Calculated properties

r2SCAN + one-dimensional multiphonon theory with HSE06 coupling gives carbon-site nitrogen next to a silicon vacancy in 4H-CSi (space group P6₃mc) (on a hexagonal C lattice site and a quasi-cubic Si lattice site, total spin moment 1 μB in the -2 charge state and 0 μB in the -3 charge state) (remark: the carrier changes its orbital on the way; such values missed their lab check badly, and real capture can be far faster) a direct MPE electron capture cross section at room temperature (initial charge -2) of 4.9e-20 cm².
HISS + one-dimensional multiphonon theory with HSE06 coupling gives Cd on Ga's site in beta-Ga2O3 (space group C2/m) (on the Ga site with 6 O neighbours at a mean 2.00 Å, net spin 1 μB at charge 0 and 0 μB at charge -1) (remark: the host also self-traps holes; from an extrapolated curve; near or past the s-wave limit, so it only shows fast capture; such values missed their lab check badly, and real capture can be far faster) a hole trapping cross-section at room temperature, direct multiphonon mechanism, trap charge -1 before capture of 3e-13 cm².
r2SCAN + one-dimensional multiphonon theory with HSE06 coupling predicts that zirconium-site platinum in monoclinic O₂Zr (total spin moment of 2 μB in the +2 charge state and 1 μB in the +1 charge state) (remark: the same atoms are lower as another defect; one charge would lose its carrier to a band; the host also self-traps holes; from an extrapolated curve; other routes probably dominate; such values missed their lab check badly, and real capture can be far faster) has a hole trapping cross-section at room temperature, direct multiphonon mechanism, trap charge +1 before capture of 1.1e-22 cm².
DD-r2SCAN + one-dimensional multiphonon theory with HSE06 coupling predicts that oxygen-site nitrogen next to hafnium-site tantalum in baddeleyite-type HfO₂ (O site type: 3 × Hf at mean 2.08 Å, spin polarization 1 μB at q = +3 and 0 μB at q = +2, metastable minimum used for q = +2) (remark: one charge is never the lowest (negative U); the pair isn't bound at some charges; the host also self-traps holes; the repulsion is overstated; such values missed their lab check badly, and real capture can be far faster) has a hole trapping cross-section at room temperature, direct multiphonon mechanism, trap charge +2 before capture of 1.3e-21 cm².
HISS + one-dimensional multiphonon theory with HSE06 coupling gives silicon-site carbon next to silicon-site hafnium in β-N₄Si₃ (total spin moment of 0 μB in the -2 charge state and 1 μB in the -3 charge state) (remark: it has rearranged away from the named sites; the repulsion is overstated; such values missed their lab check badly, and real capture can be far faster) a direct MPE electron capture cross section at room temperature (initial charge -2) of 1.9e-20 cm².